Cu_{i} in quartz (SiO2) (space group No. 154) (charge +2, spin 1/2, about C1 symmetry, nucleus: O with 2 Si at 1.65 to 1.67 Å and 1 Cu at 2.23 Å, 2.23 Å from the atom with the most spin) was studied in r2SCAN on HSE06 geometries (remark: in a test radical the isotropic part was over 25% off the all-electron value), where its isotropic hyperfine parameter a for ¹⁷O equals -26.0 MHz and its b(¹⁷O) in A∥ = a + 2b equals -9.22 MHz.